{"formula": "the reaction Mo((CH3)3CN)Cl2* → MoCl2* + (CH3)3CN* on Mo(110)", "xc": "harmonic transition-state theory on r2SCAN+rVV10//rev-vdW-DF2", "remark": "the same calculation in rev-vdW-DF2 missed its lab check on barriers", "base-10 logarithm of the per-site reverse rate constant in s⁻¹ at 300 °C and unit coverages": 0.2}
{"formula": "NH3(ad) + O(ad) → NH2(ad) + OH(ad) on IrSi(011) (Si termination, b < a < c)", "xc": "harmonic transition-state theory on r2SCAN+rVV10//rev-vdW-DF2", "remark": "the same calculation in rev-vdW-DF2 missed its lab check on barriers; the saddle is mainly another motion than the bond's breaking", "base-10 logarithm of the per-site reverse rate constant in s⁻¹ at 300 °C and unit coverages": 2.0}
{"formula": "loss of one H atom from adsorbed CH2OH to the surface, forming HCHO* and H*, on Si-terminated TaSi2(10-12)", "xc": "harmonic transition-state theory on optB88-vdW//rev-vdW-DF2", "remark": "the same calculation in rev-vdW-DF2 missed its lab check on barriers; the surface itself rearranges", "base-10 logarithm of the per-site reverse rate constant in s⁻¹ at 300 °C and unit coverages": 1.0}
{"formula": "splitting of surface-bound SiCl2 into adsorbed SiCl and one chlorine adatom on the silicon-terminated (111) face of C54-structure TiSi2 precovered with 17.6 extra silicon atoms per square nanometer", "case": "supercell area of 1.36 nm²", "xc": "harmonic transition-state theory on RPBE//rev-vdW-DF2", "remark": "the surface itself rearranges; the layer rearranges into a lower form than its reference; an adsorbed state may be short-lived; the layer has a lower arrangement that the search missed; the search may have missed a lower arrangement of the layer", "base-10 logarithm of the per-site reverse rate constant in s⁻¹ at 300 °C and unit coverages": 6.0}
{"formula": "*CO2 → *CO + *O over Pt(111)", "xc": "harmonic transition-state theory on RPBE//rev-vdW-DF2", "base-10 logarithm of the per-site reverse rate constant in s⁻¹ at 300 °C and unit coverages": 4.7, "log10 of the reactive sticking coefficient at 300 °C": -18.5}
{"formula": "Ni/Si-terminated NiSi(111): SiClOC(CH3)(CHC(CH3)(O))* -> SiOC(CH3)(CHC(CH3)(O))* + Cl*", "xc": "harmonic transition-state theory on rev-vdW-DF2", "remark": "this method missed its lab check on barriers; the surface itself rearranges", "base-10 logarithm of the per-site reverse rate constant in s⁻¹ at 300 °C and unit coverages": 3.1}
{"formula": "surface reaction HCl* + O* → OH* + Cl* on the Co/Si-terminated CoSi2(110) surface", "xc": "harmonic transition-state theory on RPBE//rev-vdW-DF2", "base-10 logarithm of the per-site reverse rate constant in s⁻¹ at 300 °C and unit coverages": 10.5}
{"formula": "the reaction CH3O* → CH3* + O* on Si-terminated NbSi2(10-12)", "xc": "harmonic transition-state theory on RPBE//rev-vdW-DF2", "remark": "the surface itself rearranges; a structure isn't fully relaxed", "base-10 logarithm of the per-site reverse rate constant in s⁻¹ at 300 °C and unit coverages": -8.2}
{"formula": "the reaction WO2Cl2* → WOCl2* + O* on Si-terminated tetragonal WSi2(112)", "xc": "harmonic transition-state theory on r2SCAN+rVV10//rev-vdW-DF2", "remark": "the same calculation in rev-vdW-DF2 missed its lab check on barriers; the surface itself rearranges; an earlier saddle may be higher; it probably has a faster way to split", "base-10 logarithm of the per-site reverse rate constant in s⁻¹ at 300 °C and unit coverages": 2.1}
{"formula": "the reaction SiH3SiH2* → SiH3* + SiH2* on Sc/Si-terminated ScSi(010) (axes c < a < b)", "xc": "harmonic transition-state theory on rev-vdW-DF2", "remark": "this method missed its lab check on barriers; the program warned about an electronic state", "base-10 logarithm of the per-site reverse rate constant in s⁻¹ at 300 °C and unit coverages": 5.7}
{"formula": "reaction NH3* + Cl* → NH2* + HCl* on Al-terminated θ-CuAl2(001)", "xc": "harmonic transition-state theory on RPBE//rev-vdW-DF2", "base-10 logarithm of the per-site reverse rate constant in s⁻¹ at 300 °C and unit coverages": 7.2}
{"formula": "loss of one Br atom from adsorbed AlBr2 to the surface, forming AlBr* and Br*, on Al-terminated Al3Ta(110)", "xc": "harmonic transition-state theory on RPBE//rev-vdW-DF2", "remark": "the surface itself rearranges", "base-10 logarithm of the per-site reverse rate constant in s⁻¹ at 300 °C and unit coverages": 11.9}
{"formula": "reaction Hf(N(CH3)2)2(NH3)* → Hf(N(CH3)2)(NH3)* + N(CH3)2* on Hf/N-terminated HfN(100)", "xc": "harmonic transition-state theory on rev-vdW-DF2", "remark": "this method missed its lab check on barriers; the program warned about an electronic state; a lower minimum than the products' lies just after the saddle", "base-10 logarithm of the per-site reverse rate constant in s⁻¹ at 300 °C and unit coverages": 8.4}
{"formula": "β-Mo2N(001) surface reaction MoF6(ad) + H(ad) → MoF5(ad) + HF(ad) (Mo/N termination)", "xc": "harmonic transition-state theory on RPBE//rev-vdW-DF2", "remark": "the saddle has no imaginary mode on a rigid slab; a lower path, on which other bonds change too, may exist; a lower minimum than the products' lies just after the saddle", "base-10 logarithm of the per-site reverse rate constant in s⁻¹ at 300 °C and unit coverages": -7.8}
{"formula": "the reaction AlI2* → AlI* + I* on Al/Co-terminated CoAl(110)", "xc": "harmonic transition-state theory on r2SCAN+rVV10//rev-vdW-DF2", "remark": "the same calculation in rev-vdW-DF2 missed its lab check on barriers; the slab's lower magnetic state isn't used", "base-10 logarithm of the per-site reverse rate constant in s⁻¹ at 300 °C and unit coverages": 9.4}
{"formula": "loss of one I atom from adsorbed AlClI3 to the surface, forming AlClI2* and I*, on Al-terminated Al3Ti(110)", "xc": "harmonic transition-state theory on r2SCAN+rVV10//rev-vdW-DF2", "remark": "the same calculation in rev-vdW-DF2 missed its lab check on barriers; further bonds break past the saddle", "base-10 logarithm of the per-site reverse rate constant in s⁻¹ at 300 °C and unit coverages": 4.4}
{"formula": "conversion of the ring species cyclo[CH2CH2CH2CH2CH2CH2]* to cyclo[CH2CH2CH2CH2CH2CH]* with release of H* onto Ru(10-11)", "xc": "harmonic transition-state theory on RPBE//rev-vdW-DF2", "base-10 logarithm of the per-site reverse rate constant in s⁻¹ at 300 °C and unit coverages": 8.7, "log10 of the reactive sticking coefficient at 300 °C": -11.2}
{"formula": "dissociation of adsorbed HCO into CH* and O* on Si-terminated t-MoSi2(112) (tetragonal)", "xc": "harmonic transition-state theory on rev-vdW-DF2", "remark": "this method missed its lab check on barriers; the surface itself rearranges", "base-10 logarithm of the per-site reverse rate constant in s⁻¹ at 300 °C and unit coverages": -6.3}
{"formula": "reaction Zn(C2H5)(hfac)* → Zn(hfac)* + C2H5* on Rh(111)", "case": "hfac: hexafluoroacetylacetonate", "xc": "harmonic transition-state theory on RPBE//rev-vdW-DF2", "base-10 logarithm of the per-site reverse rate constant in s⁻¹ at 300 °C and unit coverages": 12.5, "log10 of the reactive sticking coefficient at 300 °C": -9.2}
{"formula": "reaction CH4* → CH3* + H* on Al-terminated RuAl(100) precovered with 5.6 CH3 per nm²", "case": "supercell area of 1.07 nm²", "xc": "harmonic transition-state theory on RPBE//rev-vdW-DF2", "remark": "the layer rearranges into a higher form than its reference, and a lower one may exist", "base-10 logarithm of the per-site reverse rate constant in s⁻¹ at 300 °C and unit coverages": 3.3}
{"formula": "SiIOC(CH3)(CHC(CH3)(O))* → acac* + SiI* on Co/Si-terminated CoSi(100)", "case": "acac: acetylacetonate", "xc": "harmonic transition-state theory on optB88-vdW//rev-vdW-DF2", "remark": "the same calculation in rev-vdW-DF2 missed its lab check on barriers; the saddle has no imaginary mode on a rigid slab; close to its periodic image, so may depend on the cell's size; the barrier may be too low, as DFT didn't follow the whole path", "base-10 logarithm of the per-site reverse rate constant in s⁻¹ at 300 °C and unit coverages": 6.3}
{"formula": "reaction TiCpCl* → TiCl* + (Cp)* on Al-terminated γ-TiAl(110)", "xc": "harmonic transition-state theory on RPBE//rev-vdW-DF2", "remark": "the saddle has no imaginary mode on a rigid slab; may include the slab's own magnetism", "base-10 logarithm of the per-site reverse rate constant in s⁻¹ at 300 °C and unit coverages": 8.9}
{"formula": "elementary step AlH(N(CH3)2)* → AlH* + N(CH3)2* over the Al/Ir-terminated IrAl(110) slab", "xc": "harmonic transition-state theory on RPBE//rev-vdW-DF2", "remark": "the barrier may be far too high, as the path may not begin at the reactant's lowest pose", "base-10 logarithm of the per-site reverse rate constant in s⁻¹ at 300 °C and unit coverages": 10.0}
{"formula": "the reaction Ni(Cp)* → Ni* + (Cp)* on Al/Ni-terminated NiAl(110) precovered with 12.8 Al per nm²", "case": "0.94 nm² cell", "xc": "harmonic transition-state theory on rev-vdW-DF2", "remark": "this method missed its lab check on clean surfaces' barriers; the surface itself rearranges; the barrier may be too high, as the path starts above the reactants' lowest state; the saddle is mainly another motion than the bond's breaking", "base-10 logarithm of the per-site reverse rate constant in s⁻¹ at 300 °C and unit coverages": 2.7}